Simulation summary

Crystal  Space group  System  Method  Remark  Density of states within about 0.4 eV of the Fermi level [states/eV per atom]
fluorite-type Sn2Pt  Fm-3m, cubic  zinc at the platinum position (ZnPt), 1 in 8  vdW-DF-C09  doubtful  0.406